{"compound": "4H-silicon carbide", "system": "O–vacancy defect pair (O_C–V_Si), 4H polytype, charge 0, spin 1, on the hexagonal site of C and the quasi-cubic site of Si, about Cs symmetry, nucleus: C with 4 Si at 1.88 to 1.90 Å, 2.95 Å from the atom with the most spin, mean of 2 alike", "method": "PBEsol on HSE06 geometries", "¹³C isotropic hyperfine parameter a_iso [MHz]": 6.69, "b(¹³C) (where A∥ = a + 2b) [MHz]": 1.93, "atomic spin population (Voronoi partitioning) [electrons]": 0.037}